* Mo(HCl)(NH)Cl2 adsorbed on Mo/N-terminated β-Mo2N(001): rev-vdW-DF2 (remark: this method missed its lab check; some starts fell apart, so it may be short-lived) E_f (vs. Mo(s), HCl(g), NH3(g), H2(g)) -3.67 eV